Computed values

BP (F-43m) (in shear on (111) along [11-2], other stresses relaxed) was studied in r2SCAN, where its d$_{min}$(B–P) at peak stress (neighbor pairs of the unstrained lattice) equals 1.92 Å and its length of the longest original B–P bond at the stress maximum equals 2.11 Å.